Q: What does DFT (PBEsol) give for Hf on the Ru site in monostrontium ruthenate (SrRuO3) (space group I4/mcm, tetragonal) (site fraction 1/8)?
A: The N(E) within ~0.4 eV of EF is 0.487 states/eV per atom, the near-EF spin polarization is -16.71 %, the total spin magnetic moment of the cell is 11.77 μB and the maximum local spin moment is 1.106 μB.

Task: estimate the HSEsol result for Sn on the Pd site in L12 PdCu3 (space group Pm-3m, cubic) (site fraction 1/8).
Answer: N(E) within ~0.4 eV of EF 0.192 states/eV per atom

Task: estimate the BEEF-vdW result for Sn on the Si site in HfNi2Si2 (space group I4/mmm, tetragonal) (site fraction 1/10).
Answer: N(E) within ~0.4 eV of EF 0.561 states/eV per atom

Task: estimate the AM05 result for Ge on the Al site in Ir3RhAl4 (space group I4/mmm, tetragonal) (site fraction 1/16).
Answer: N(E) within ~0.4 eV of EF 0.412 states/eV per atom